GGA-PBE gives Ge₆NbTa₂ (C222) a ρ of 10.01 g/cm³, a mean nearest-neighbour distance of 2.686 Å, a lattice parameter a of 5.003 Å, a lattice parameter b of 8.664 Å, a c-axis lattice parameter of 6.816 Å and an average distance d_avg from Ta to the 10 nearest atoms of 2.813 Å. GGA-PBEsol predicts that ordered In₀.₈Ga₀.₂Sb₀.₄P₀.₆ (Cm) has a ρ of 5.216 g/cm³, a mean nearest-neighbour distance of 2.540 Å, a lattice parameter a of 22.23 Å, a lattice parameter b of 4.259 Å, a c-axis lattice parameter of 6.037 Å and an angle between the a and c axes of the conventional cell of 105.5 °.